r2SCAN run on Ge monovacancy in the vicinity of the Si0.5Ge0.5(001)/SiO2 interface with Si0.5Ge0.5 epitaxially strained to Si, z = 4.9 Å into Si0.5Ge0.5, with z = 0 at interface 2, site surrounded by 2 Ge and 2 Si nearest neighbours (remark: one site in one model; a nearby site is lower; a lower state of another sort isn't counted; the defect moves or rebonds away from this site; not converged with the cell's size; the same calculation in HSE06 missed its lab check) finished: Fermi level position above the Si0.5Ge0.5 VBM where the stable charge state changes between -1 and -2 = 0.38 eV